Calculated properties

tetragonal Hf-Pd-Zn compound HfPd₆Zn (P4/mmm)
functional: r2SCAN
Fermi-level density of states: 0.61 per eV per atom

tetragonal La-Pt-Ga compound LaPt₂Ga₂ (I4/mmm)
functional: r2SCAN
gallium 4s occupation number per atom: 1.1
centre of gravity of the occupied Ga 4s states with respect to the Fermi energy: -7.18 eV
gallium 4p occupation number per atom: 2.2
centre of gravity of the occupied Ga 4p states with respect to the Fermi energy: -3.26 eV

TaAl (P21/m)
functional: r2SCAN
volume-normalized absorption cross section of a small nanosphere in water (400–700 nm): 11 μm²/μm³
volume-normalized absorption cross section of a small nanosphere in water (700–1350 nm): 4.8 μm²/μm³

rhombohedral cobalt hexafluorozirconate (R3̄m)
functional: r2SCAN+U
Bader volume averaged over Co sites: 9.2 Å3
Bader volume averaged over Zr sites: 9.9 Å3
Bader volume averaged over F sites: 16.4 Å3

K5ClF4 (R-3m)
functional: r2SCAN
electron band mass: 0.57 mₑ

tetragonal V-Mo-Pt compound V₂MoPt (P4/mmm)
functional: r2SCAN
net spin moment: 0.45 μB per atom

orthorhombic rubidium ruthenium osmium oxide RbRuOsO₆ (Imma)
functional: r2SCAN
Fermi-level DOS projected onto Ru 4d orbitals (per eV per Ru atom): 0.34
Fermi-level DOS projected onto Os 5d orbitals (per eV per Os atom): 0.62
Fermi-level DOS projected onto O 2p orbitals (per eV per O atom): 0.15

MnRhSi (P-62m)
functional: r2SCAN
Bader partial charge averaged over Mn sites: 0.85 e
Bader partial charge averaged over Rh sites: -1.01 e
Bader partial charge averaged over Si sites: 0.16 e

monoclinic potassium lutetium double phosphate (P2₁/m)
functional: r2SCAN
electron DOS effective mass: 0.49 mₑ
Nc at 300 K: 8.7e+18 cm^-3
gap to the next-higher conduction band: 0.77 eV
mh: 16 mₑ
density-of-states mass md* for holes: 13 mₑ
valence-band effective DOS at 300 K: 1.2e+21 cm^-3

Mn2CuGa4 (I4/mmm)
functional: r2SCAN
Drude plasma frequency: 5.55 eV
Fermi velocity vF (rms): 7.61 ×10⁵ m/s
bulk resistivity × electron mean free path: 13.1 ×10⁻¹⁶ Ω m²
ħω_p,min: 5.47 eV
highest plasma frequency ωp in any direction: 5.69 eV
best-axis ρλ: 11.9 ×10⁻¹⁶ Ω m²

orthorhombic Ca-Ag-Ga compound CaAgGa₂ (Pnma)
functional: r2SCAN
bare Drude plasma energy: 3.91 eV
lowest principal unscreened plasma frequency: 2.99 eV
lowest-energy plasmon: 12.15 eV
αs (opaque sample): 43 %
daylight transmission at 10 nm thickness: 15 %
spectral width of the hyperbolic regime: 0.00 eV

rhombohedral K₂Co(OH)₆ (R3̄)
functional: r2SCAN + SOC
magnetocrystalline anisotropy constant: 0.024 MJ/m³
magnetocrystalline anisotropy energy: 0.021 meV per magnetic atom

monoclinic C₄H₂₀MnN₄Te₂ (C2/c)
functional: r2SCAN+rVV10
Bader volume averaged over N sites: 13.1 Å3
Bader volume averaged over H sites: 5.7 Å3
Bader volume averaged over Mn sites: 12.1 Å3
Bader volume averaged over C sites: 9.2 Å3
Bader volume averaged over Te sites: 43.6 Å3

tetragonal Ti-V-Cr-Fe compound TiVCrFe (P4mm)
functional: r2SCAN
electric field gradient asymmetry η at the chromium nucleus: 0.00
Cr quadrupolar coupling constant CQ (absolute value): 8.64 MHz
highest nuclear quadrupole resonance frequency of chromium: 4.32 MHz
iron electric field gradient (Vzz): -2.63 ×10²¹ V/m²
electric field gradient asymmetry η at the iron nucleus: 0.00

triclinic Na₈P₈O₂₄·6H₂O (P1̄)
functional: r2SCAN
E_form: -1.98 eV per atom

orthorhombic Eu-Cu-Ga compound EuCu₄Ga (Cmmm)
functional: r2SCAN
gallium 4s occupation number per atom: 1.3
centre of gravity of the occupied Ga 4s states with respect to the Fermi energy: -6.86 eV
gallium 4p occupation number per atom: 2.7
centre of gravity of the occupied Ga 4p states with respect to the Fermi energy: -3.09 eV